Simulation summary

hexagonal AgNiS2 [P6_3/mmc] | PBEsol+SOC | density of states within about 0.2 eV of the Fermi level: 0.642 states/eV per atom
ReFeRhGe [F-43m] | MACE-MPA-0 (machine-learned potential) | lowest optical phonon at the zone centre (negative if imaginary): 95.94 cm⁻¹
rhombohedral PbSi8C [R3m] | GGA-PBEsol | formation energy: 0.36 eV/atom
TiAu4 [I4/m], +1% biaxial strain in the (001) plane | r²SCAN | computed band gap: 0.00 eV
tetragonal CoCuIn [I4mm] | MACE-MPA-0 (machine-learned potential) (remark: without LO-TO splitting) | highest zone-center phonon frequency: 178 cm-1
orthorhombic Ir3CuZn4 [Cmcm] | PET-OMat-S (machine-learned potential) | volume: 13.8 Å³/atom
cubic LiYNiSn [F-43m] | MS0 | hole mass (harmonic mean over directions): 0.286 m_e
rhombohedral Sr3Bi2O4Te2 [R-3m] | HSE06+D3(BJ) | computed band gap: 1.32 eV
Sr4Zr4O11 [Amm2] | r²SCAN | density: 5.292 g/cm³ | mean distance to the nearest neighbour: 2.191 Å | lattice constant a: 8.354 Å | lattice constant b: 8.164 Å | lattice constant c: 8.201 Å | mean distance from the Zr site to its first shell of neighbours: 2.092 Å
trigonal CdTiTeO6 [P312] | r²SCAN | volume: 12.4 Å³/atom
tetragonal silicon(IV) sulfide, pressure: 3 GPa | HSE06+BSE | refractive index at 589 nm with excitons: 2.509
orthorhombic Rb2AgP [Cmcm] | PET-OMAD-S (machine-learned potential) | bulk modulus: 22 GPa
MnRu4Si3 [I4/mmm] | GGA-PBEsol | formation energy: -0.58 eV/atom
chalcopyrite copper gallium ditelluride [I-42d] | r²SCAN | formation energy: -0.35 eV/atom; vs experimental value: formation enthalpy = -168.2 kJ/mol
tetragonal iron digermanide [P4/mmm], moments aligned ferromagnetically | GGA-PBEsol | density of states within about 0.4 eV of the Fermi level: 0.560 states/eV per atom | spin polarisation near the Fermi level: 16.62 % | shear modulus (Hill average): 83.41 GPa | Young's modulus (Hill average): 208.9 GPa | elastic constant C11: 255.9 GPa | elastic constant C12: 74.75 GPa
monoclinic Pd2SeS3 [P2_1], (001) biaxial strain, ε = -2.4% | M06-SX | computed band gap: 1.69 eV